gaseous W(CO)3(PH3), name: tricarbonyl(phosphine)tungsten by ωB97M-V//ωB97X-D3(BJ) → W 6s share of the extra electron's orbital in the relaxed anion 21 %, W 5d share of the extra electron's orbital in the relaxed anion 20 %, C 2p share of the extra electron's orbital in the relaxed anion 18 %, P 3p share of the extra electron's orbital in the relaxed anion 7 %, C 2s share of the extra electron's orbital in the relaxed anion 6 %, O 2p share of the extra electron's orbital in the relaxed anion 6 %
gaseous WSF, name: fluorosulfidotungsten by ωB97M-V//ωB97X-D3(BJ) (remark: a ground state's spin is unsure) → W 6s share of the extra electron's orbital in the relaxed anion 62 %, W 5d share of the extra electron's orbital in the relaxed anion 36 %, root-mean-square radius of the extra electron's orbital in the relaxed anion 1.9 Å